First-principles data

Calculations on monoclinic TbSc4S5 in #12 with DFT (r2SCAN) yield a relative spread of the superconducting gap Δk across the Fermi surface in r2SCAN of 51 %, an intrinsic coherence length ξ0 from r²SCAN of 67 nm, a clean-limit London penetration depth (r2SCAN) of 48 nm, a λ⟨ω²⟩ (r2SCAN) of 293 meV² and a logarithmic average phonon frequency ω_log in r2SCAN of 15.2 meV.